r2SCAN+D3(BJ)-ATM+SOC gives a two-dimensional (2D) nanosheet of trigonal Sn$_{3}$S$_{5}$Se in P31m, trigonal (layer number N = 1) (remark: doubtful: it includes the strain energy of another functional's geometry) an E$_{form}$ of -0.50 eV per atom.

optB88-vdW gives a Br-on-S substitution (Br$_\text{S}$) in rhombohedral ordered Cd$_{0.8}$Hg$_{0.2}$S$_{0.2}$Te$_{0.8}$ in R3m, rhombohedral (1 out of 4) a substitutional energy of -0.06 eV.

HSE06 predicts that orthorhombic NbRh$_{3}$Co$_{3}$Al in Amm2, orthorhombic has a volume per atom of 12.7 Å^3/atom.

HISS gives rhombohedral Ti$_{8}$PbO$_{9}$ in R3m, rhombohedral (far configuration) (remark: doubtful: it includes the strain energy of another functional's geometry) a pairwise interaction energy ΔE$_{int}$ (positive = repulsive) of -0.636 eV.

LDA predicts that a Si-on-Al substitution (Si$_\text{Al}$) (next to 3 C) in rhombohedral Al$_{8}$C$_{3}$N$_{4}$ in R$\bar{3}$m, rhombohedral (x_Si = 12.5%) has a density of states within about 0.4 eV of the Fermi energy of 0.135 states/eV per atom.

MS-PBEl predicts that cubic Hf$_{4}$AuS$_{8}$(001) surface in F$\bar{4}$3m, cubic (t$_{film}$ = 5.2 Å) has a density of states within about 0.2 eV of the Fermi energy of 0.480 states/eV per atom.

MACE-MPA-0 (machine-learned potential) gives cubic NaAg$_{3}$ZrS$_{4}$ in P$\bar{4}$3m, cubic a Poisson's ratio (Hill) of 0.310, an isotropic aggregate V$_{P}$ of 3.550 km/s, a transverse acoustic velocity v$_{T}$ in polycrystalline form of 1.862 km/s and a Debye temperature derived from elastic moduli of 209.0 K.

PBEsol predicts that orthorhombic Sc$_{4}$CP$_{2}$ in Pbam, orthorhombic has a volume per atom of 17.4 Å^3/atom.

PBE0 predicts that triclinic SnSi$_{4}$Ge$_{4}$C in P1, triclinic has a calculated band gap of 0.69 eV.

MACE-MPA-0 (machine-learned potential) predicts that the (110) surface of Mn2NiAl3 in P4/mmm (7.8 Å film) has an E$_{surf}$ of 1.73 J m⁻².

rev-vdW-DF2 gives a Ni-on-Au substitution (Ni$_\text{Au}$) (4-fold site) in tetragonal InAu$_{7}$Ge$_{2}$ in I4/mmm, tetragonal (x_Ni = 14.3%) a density of states within about 0.4 eV of the Fermi energy of 0.417 states/eV per atom.

PET-OMat-S (machine-learned potential) gives monoclinic Ti$_{6}$C$_{3}$N$_{2}$ in C2/m, monoclinic an E$_{form}$ of -1.26 eV per atom.

AM05 predicts that the (11-20) surface of CdInPS in R3m (6.2 Å film) has an E$_{surf}$ of 0.54 J m⁻².

EAM (force field) predicts that CoAgAl2 in P-3m1 (remark: doubtful: it relaxed to a cell whose proportions differ from the given one's by over 8%) has a volume per atom of 15.4 Å^3/atom.

LDA gives monoclinic ZrSnO$_{4}$(001) surface in C2/c, monoclinic (t$_{film}$ = 7.6 Å) an electron affinity χ of 4.50 eV.

PBEsol predicts that cubic TaCo$_{7}$ in Fm$\bar{3}$m, cubic has a density of states within about 0.4 eV of the Fermi energy of 1.194 states/eV per atom, a spin polarisation of the electronic states near the Fermi level of -40.27 % and a maximum site-projected spin moment of 1.793 μ_B.

MACE-MPA-0 (machine-learned potential) gives orthorhombic Nb$_{5}$Fe in Cmmm, orthorhombic an E$_{form}$ of 0.01 eV per atom.

DD-RSH-CAM predicts that Bi substituting for Ge (site 2 of 2) in MgSnGe2O6 in R3 (1 in 8) (remark: doubtful: the moment doesn't fit the electron count, so bands are partly filled on this k-mesh) has a calculated largest gap near E$_{F}$ of 3.262 eV, a calculated HOMO-LUMO gap of 0.000 eV, a total magnetization of the cell of 0.750 μ_B and a maximum site-projected spin moment of 0.100 μ_B.

r²SCAN gives monoclinic ordered Mg$_{0.2}$Cd$_{0.8}$Se$_{0.4}$Te$_{0.6}$ in Cm, monoclinic a hole effective mass m$_{h}$* harmonically averaged over directions of 0.293 m₀.

PET-MAD-S 1.6 (machine-learned potential) predicts that a Sn-on-Al substitution (Sn$_\text{Al}$) in tetragonal ScTiCu$_{4}$GaAl in P4/mmm, tetragonal (1 out of 4) has a substitutional energy of 0.78 eV.

r²SCAN predicts that tetragonal CsBr$_{2}$ in I4/mmm, tetragonal has a volume per atom of 45.2 Å^3/atom.

vdW-DF3-opt1 gives CsRb3OBr2 in Immm (remark: doubtful: the gap is so narrow that the bands may be inverted) a hole effective mass m$_{h}$* harmonically averaged over directions of 0.868 m₀.

PBEsol gives a neutral Al-on-Pd antisite defect (Al$_\text{Pd}$) in tetragonal ordered TiPdAuIn$_{0.5}$Al$_{0.5}$ in P$\bar{4}$m2, tetragonal (simulation box of 32 atoms) a density of states within about 0.4 eV of the Fermi energy of 0.594 states/eV per atom.

PBEsol predicts that tetragonal AgInGeO$_{4}$(100) surface in I$\bar{4}$, tetragonal (t$_{film}$ = 13.5 Å) has an ionization potential of 7.05 eV.

HSE06 gives rhombohedral CsLi$_{2}$BiBr$_{6}$(11$\bar{2}$0) surface in R$\bar{3}$, rhombohedral (t$_{film}$ = 6.9 Å) an E$_{surf}$ of 0.10 J m⁻².

WC predicts that tetragonal Ir$_{2}$MgAl in P4/mmm, tetragonal has a density of states within about 0.4 eV of the Fermi energy of 0.401 states/eV per atom.

PBEsol predicts that monoclinic InGa$_{5}$N$_{6}$(100) surface in C2, monoclinic (t$_{film}$ = 9.7 Å) has an ionization potential of 5.85 eV.

LDA gives tetragonal MgZrRh(100) surface in P4/nmm, tetragonal (t$_{film}$ = 13.0 Å) an E$_{vac}$ − E$_{F}$ of 3.53 eV.

PBEsol predicts that Ge substituting for Sb in Ti5CuSb3 in P63/mcm (1 in 12) has a density of states within about 0.4 eV of the Fermi energy of 0.753 states/eV per atom.

HISS gives rhombohedral Li$_{2}$CaAg$_{2}$As$_{2}$(10$\bar{1}$1) surface in R$\bar{3}$m, rhombohedral (t$_{film}$ = 3.7 Å) an ionization potential of 3.51 eV.

HSE06 gives MgPt2 in I41/amd a density of states within about 0.4 eV of the Fermi energy of 0.316 states/eV per atom.

r²SCAN gives a neutral Ga monovacancy (V$_\text{Ga}$) in tetragonal BaAu$_{2}$GaSi in P4/nmm, tetragonal (simulation box of 30 atoms) an average outward breathing displacement of the defect's nearest neighbours of 0.106 angstrom and a largest displacement of a host atom of 0.182 angstrom.